DFT results

rev-vdW-DF2 run on Al3PSeS2 (Cm) finished: ΔE_f = -0.7 eV/atom